Computed values

CoNiB in Fmmm (double counting: fixed, bands: r2scan, kelvin: 600) was studied in r²SCAN+DMFT at 600 K with a fixed double counting, where its sensitivity of the electrical resistivity to a factor-of-ten decrease in the assumed scattering rate equals 74 %.

ScZrN2 in P-3m1 was studied in r2SCAN, where its density ρ equals 5.82 g cm⁻³, its ΔE vs. competing phases equals 30 meV/atom, its cohesive energy equals 6.90 eV per atom and its electronic DOS g(E_F) equals 0.24 per eV per atom.